Simulation summary

At the rev-vdW-DF2 level, the C adatom on the Al-terminated Al₃Ta(110) surface (most favorable site, 1.4 C atoms nm⁻²) shows a vibrational frequency of C in the fixed host (lowest of three modes) of 458 cm⁻¹, a vibrational frequency of C in the fixed host (middle of three modes) of 534 cm⁻¹ and a vibrational frequency of C in the fixed host (highest of three modes) of 545 cm⁻¹. At the rev-vdW-DF2 level, subsurface interstitial C under the Si-terminated MnP-type RhSi(011) surface (axes b < a < c, 1.3 C atoms/nm², most stable site 2.15 to 4.3 Å deep) (remark: a whole plane shifted sideways, so it may depend on the slab's size) shows a vibrational frequency of C in the fixed host (lowest of three modes) of 384 cm⁻¹, a vibrational frequency of C in the fixed host (middle of three modes) of 477 cm⁻¹ and a vibrational frequency of C in the fixed host (highest of three modes) of 778 cm⁻¹.